Computed values

Calculations on C at a vacancy trap on the Si sublattice of niobium disilicide (NbSi2) (space group P6222) (C in 3-fold Si coordination) with r2SCAN (remark: not checked against measurements) yield an interstitial C–vacancy binding energy without zero-point correction (positive = attractive) of 1.86 eV and an E_b of interstitial C to the vacancy (with ZPE, E_b > 0 for attraction) of 1.84 eV.

Calculations on C trapped at a vacancy of Si in TiSi2 (space group Cmcm) (the lowest of the inequivalent Si sites, C next to 2 Si and 2 Ti) with r2SCAN (remark: not checked against measurements) yield an interstitial C–vacancy binding energy without zero-point correction (positive = attractive) of 1.14 eV and an E_b of interstitial C to the vacancy (with ZPE, E_b > 0 for attraction) of 1.19 eV.

With RPBE on rescaled r2SCAN geometries, we obtain for C at a vacancy trap on the Pd sublattice of palladium silicide (Pd2Si) (space group P-62m) (lowest-energy Pd site, C coordinated by 2 Si and 2 Pd) (remark: not checked against measurements) an interstitial C–vacancy binding energy without zero-point correction (positive = attractive) of 0.23 eV and an energy released when the vacancy captures an interstitial C atom (positive if exothermic, with r²SCAN zero-point correction) of 0.23 eV.

With r2SCAN+rVV10 on rescaled r2SCAN geometries, we obtain for C at a vacancy trap on the Ru sublattice of Ru2Al3 intermetallic (space group I4/mmm) (4 Ru and 1 Al neighbouring C, after migration of one Al from its own sublattice to that of Ru) (remark: not checked against measurements) an interstitial C–vacancy binding energy without zero-point correction (positive = attractive) of 0.64 eV and an energy released when the vacancy captures an interstitial C atom (positive if exothermic, with r²SCAN zero-point correction) of 0.65 eV.